Formula, Space group, System, Method, Remark, Result
WAl5, P6322, "Sb at the Al position (site 1 of 3), 1/30 substitution", r²SCAN+SOC, -, substitution energy 2.2 eV
CdAlCl4, P-1, "two-dimensional structure, number of layers: 2", rev-vdW-DF2, -, conduction-band effective mass 0.92 m_e
TiNi3Ge2, P63/mmc, "Si substituting for Ge, 1 in 12", r²SCAN, -, substitution energy -0.6 eV
La3In2Ga2, C2/m, -, r²SCAN+SOC, -, DOS near E_F (about ±0.2 eV) 0.725 states/eV per atom
Sr2CuO2ClBr, I4mm, -, MACE-MPA-0 (machine-learned potential), -, G_VRH 28.55 GPa; E_Hill 71.65 GPa; elastic constant C11 127.7 GPa; elastic constant C12 54.00 GPa; elastic constant C13 27.25 GPa; elastic constant C33 43.31 GPa
ordered InTe0.5S0.5, Pmn21, -, PET-MAD-S 1.6+D3(BJ) (machine-learned potential), -, formation energy from the elements -0.5 eV per atom
Cd5Zn2Se7, Cm, "S at the Se position (site 1 of 7), 1/21 substitution", r²SCAN+D3(BJ), -, calculated largest eigenvalue gap in the neighborhood of the Fermi level 1.118 eV; calculated energy gap between occupied and unoccupied states 1.118 eV
RhNi3(100) slab, I4/mmm, 3.5 Å slab, HSE, -, work function Φ 4.5 eV
Ru5Co4Ni, P4/m, -, MACE-MPA-0 (machine-learned potential), -, formation energy from the elements 0.2 eV per atom
ordered FrCl0.25Br0.75, Pm-3m, "neutral missing Br atom, 32 atoms per supercell", r²SCAN, -, average outward movement of the atoms coordinating the defect site -0.004 Å; max. displacement of host atoms 0.004 Å
Pd2AsSe(001) slab, P21/c, 8.5 Å slab, GGA-PBEsol, -, specific surface energy 0.9 J/m2
La4InTe3, I4/mmm, -, MACE-MPA-0 (machine-learned potential), -, lowest zone-center optical phonon frequency (negative if imaginary) 50.50 cm⁻¹
TiTaMo3(010) slab, Fmm2, 4.5 Å slab, r²SCAN+SOC, doubtful: it includes the strain energy of another functional's geometry, specific surface energy 2.6 J/m2
Ni6AuAg3In2, P3m1, "neutral interstitial Au, 36 atoms per supercell", AM05, -, DOS near E_F (about ±0.4 eV) 1.015 states/eV per atom
Zn2STe, Cm, "neutral S vacancy (site 1 of 3), 36-atom cell, from the pure elements", HSE, -, defect formation enthalpy ΔH_f 3.8 eV
YbH2O2Cl, P21/m, "Se at the Cl position, 1/4 substitution", r²SCAN, doubtful, substitution energy 2.0 eV
BaLaPd2Ga2, P-3m1, -, GGA-PBEsol, -, bulk elastic modulus 62 GPa
Ga3TeSeS, -, "Cd at the Ga position (next to 1 Ga and 3 Se) in a sheet, 1/18 substitution", OFR2, doubtful, work function Φ 5.3 eV
AgH3NBr, P21/m, -, vdW-DF2, doubtful: it includes the strain energy of another functional's geometry, formation energy from the elements -0.4 eV per atom
Sc2ZrAl5, I4/mmm, -, optB88-vdW, -, DOS near E_F (about ±0.2 eV) 0.537 states/eV per atom
purple plague (AuAl2), Fm-3m, "Ru at the Au position, 1/8 substitution", HSE, -, DOS near E_F (about ±0.4 eV) 0.311 states/eV per atom
tetragonal MoO2(101) slab, -, 10.4 Å slab, r²SCAN, -, net magnetic moment μ 0.7 μB per atom
zinc-blende ZnS, -, "B at the Zn position, 1/27 substitution", r²SCAN-L, doubtful: it includes the strain energy of another functional's geometry, substitution energy 3.7 eV
FeRhPd, P4/nmm, -, GGA-PBEsol, -, volume 13 Å3/atom